{"compound": "Li4SeO5", "space_group": "C2/c", "system": "(100) surface, ending in Li over O and Li, from the bulk band edges", "method": "HSE06", "IP [eV]": 6.7}
{"compound": "NaBeB3O6 (110) surface", "space_group": "Pna2_1", "system": "O termination above Na", "method": "r²SCAN", "outward shift δz of outer O atoms with respect to mid-slab [Å]": -0.89}
{"compound": "Sr3Al2Sn0.5Si1.5", "space_group": "Immm", "system": "random alloy", "method": "r²SCAN", "alloy formation energy relative to the end members [meV per atom]": 6.7, "symmetric Margules parameter W [eV per shared site]": 0.125, "mass density [g/cm3]": 3.43, "volume expansion relative to Vegard's rule [%]": 0.1}
{"compound": "NiSbF", "space_group": "Pmmn", "system": "(100) surface, ending in NiSbF over NiSbF", "method": "r²SCAN", "directionally averaged tensile surface stress [N/m]": -1.2}